{"formula": "Nb6MnGa2", "sg": "P-62m", "xc": "r2SCAN", "density of states at the Fermi energy [per eV per atom]": 0.73}
{"formula": "C9H6FNO3S", "sg": "P-1", "xc": "r2SCAN+rVV10", "valence-band separation E_v1 − E_v2 [eV]": 0.17}
{"formula": "TmMg2", "sg": "P63/mmc", "xc": "r2SCAN", "hyperbolic bandwidth [eV]": 0.00, "mean interband ε″ (800–2500 nm)": 43}
{"formula": "Zr3SnB", "sg": "Cmcm", "xc": "r2SCAN", "R at λ = 450 nm [%]": 45, "R at λ = 550 nm [%]": 45, "R at λ = 633 nm [%]": 47, "R at λ = 650 nm [%]": 47}
{"formula": "Cd4Te3O11(TeO3)", "sg": "P-1", "xc": "r2SCAN shifted to the HSE06 gap", "photon energy at which the direct absorption coefficient reaches 1 μm⁻¹ [eV]": 3.96, "calculated offset of the absorption onset above the band gap [eV]": 0.36, "photon energy at which the direct absorption coefficient reaches 10 μm⁻¹ [eV]": 4.26, "coefficient of direct absorption for 589 nm light [per μm]": 0.00, "ideal solar cell efficiency η (thickness L = 0.5 μm, direct absorption) [%]": 0.1}
{"formula": "CoVS3", "sg": "P21/m", "xc": "r2SCAN+rVV10", "formation energy per atom [eV/atom]": -0.9}
{"formula": "Ca4MnTa3N8", "sg": "R-3m", "xc": "r2SCAN", "ρλ figure of merit along the worst transport axis [×10⁻¹⁶ Ω m²]": 24.8, "spin polarization of the current [%]": -17}
{"formula": "Zr2Ni4AlSi3", "sg": "P-4m2", "xc": "r2SCAN", "shear elastic modulus [GPa]": 75.1, "Young modulus [GPa]": 198, "Poisson's ratio (μ)": 0.32, "density [g/cm^3]": 6.37, "K [GPa]": 179, "universal anisotropy index A^U": 0.84}
{"formula": "Co2ZnAl", "sg": "Fm-3m", "xc": "r2SCAN", "ε_1 at 633 nm": -4.7, "ε″(633 nm)": 16}
{"formula": "Au8Zn2Sb", "sg": "C2/m", "xc": "r2SCAN", "average partial charge on gold by Bader partitioning [e]": -0.25, "average partial charge on zinc by Bader partitioning [e]": 0.70, "average partial charge on antimony by Bader partitioning [e]": 0.60}
{"formula": "K2TiF8", "sg": "C2/m", "xc": "r2SCAN", "formation energy per atom [eV/atom]": -2.9}
{"formula": "ZrTiNi4", "sg": "F-43m", "xc": "r2SCAN", "atomic volume [Å3/atom]": 13}
{"formula": "Mg6AgAu3", "sg": "P21/m", "xc": "r2SCAN", "calculated band gap E_g [eV]": 0.0}
{"formula": "TaMoO4", "sg": "I41md", "xc": "r2SCAN+U", "average electron effective mass [m_e]": 1.20}
{"formula": "Gd(IO3)3", "sg": "P21/c", "xc": "r2SCAN", "elastic modulus c46 [GPa]": 0.0}
{"formula": "Ge3Te2Se", "sg": "Pmmn", "xc": "r2SCAN+rVV10", "E_hull [meV per atom]": 67, "atomisation energy per atom [eV/atom]": 3.38, "density [g/cm^3]": 6.06, "E_form (SOC) [eV/atom]": -0.054}